Pt (Fm-3m), (001) surface, 7.9 Å film by r2SCAN => WF 5.7 eV [lab value: Pt (Fm-3m): work function 5.3 eV (electrode metal)]
Ni$_2$MnScP$_2$(010) (No. 26), 13.7 Å thick layer by r2SCAN (remark: doubtful) => WF 3.1 eV
face-centered cubic rhodium(311), 9.1 Å thick layer by PBE => WF 4.8 eV [lab value: Rh (fcc, Fm-3m): work function 4.98 eV (298 K)]
BiSn(001) (No. 64), 6.5 Å thick layer by r2SCAN => WF 3.9 eV
FeB-type titanium monosilicide(100), 9.7 Å thick layer by rVV10 => WF 3.2 eV
YCI, atomically thin sheet by PBEsol => WF 4.5 eV
FeB-type zirconium monosilicide(100), 6.9 Å thick layer by r2SCAN => WF 2.6 eV
Th2S3-type titanium(III) oxide(100), 11.7 Å thick layer by PBEsol => WF 4.6 eV [lab value: Ti2O3 (R-3c): work function 3.9 eV (single crystal, (10-12) face, UHV cleaved)]
AgLi, (110) slab, thickness t ≈ 13 Å by PBE => WF 3.5 eV
Si$_2$CGe(100) (No. 115), 15.6 Å thick layer by optB88-vdW (remark: doubtful) => WF 4.5 eV
MoGeSi(100) (No. 62), 12.4 Å thick layer by PBE => WF 4.9 eV
NiPd$_2$RuGe$_2$(100) (No. 129), 5.5 Å thick layer by PBE => WF 4.4 eV
RuCo(11-20) (No. 166), 5.2 Å thick layer by r2SCAN (remark: doubtful) => WF 4.4 eV
orthorhombic copper diselenide(100), 7.5 Å thick layer by LDA => WF 5.1 eV
Sn$_2$Pb$_2$Pd(100) (No. 13), 12.0 Å thick layer by PBE => WF 3.9 eV
ZnBe$_3$O$_4$, (010) slab, thickness: approx. 10 Å, indexing: ordered cell by LDA => WF 5.0 eV
NiFe$_5$(010) (No. 65), 12.1 Å thick layer by PBE => WF 4.7 eV
Hf$_3$S$_2$Se$_2$Te$_2$ (No. 12), atomically thin sheet, layer count 2 by LDA => WF 5.3 eV
Al$_2$Ti$_2$CN(010) (No. 44), 8.3 Å thick layer by PBE => WF 3.8 eV
Al$_2$Cu$_3$Co(11-20) (No. 166), 5.8 Å thick layer by PBEsol => WF 4.5 eV
hexagonal rhenium diboride(10-10), 7.6 Å thick layer by r2SCAN+D3(BJ)-ATM => WF 4.8 eV
C49 titanium disilicide(001), 8.9 Å thick layer by optB88-vdW => WF 4.7 eV [lab value: TiSi2 (Fddd): work function 4 eV (approximate mid-value of reported values)]
Ca$_2$Rb$_4$CsAs$_3$(100) (No. 139), 8.2 Å thick layer by PBE => WF 2.0 eV
molybdenum diphosphide(010) (No. 36), 11.1 Å thick layer by PBEsol => WF 4.8 eV
δ-tungsten mononitride(11-20) (No. 187), 8.5 Å thick layer by PBEsol => WF 4.6 eV [lab value: WN (phase not stated): work function 5 eV]
TiSSe, sheet by optB86b-vdW (remark: doubtful) => WF 5.6 eV
tellurium-I(10-11), 17.9 Å thick layer by revTPSS => WF 5.2 eV [lab value: Te (P3121): work function 5 eV (photoelectric)]
TiHfSi$_4$(010) (No. 38), 5.4 Å thick layer by PBEsol => WF 4.5 eV
ScNbS2Se2 (C2/m), sheet, 2 layers by LDA => WF 6.0 eV
Cr$_3$B$_4$(100) (No. 71), 7.2 Å thick layer by PBEsol (remark: doubtful) => WF 4.8 eV [lab value: Cr3B4 (Immm): work function 3.14 eV (298 K)]
GeAs (I4mm), (100) surface, 9.3 Å film by r2SCAN => WF 5.0 eV
AuCu2Sn (Ama2), (100) surface, 4.3 Å film by PBE => WF 4.5 eV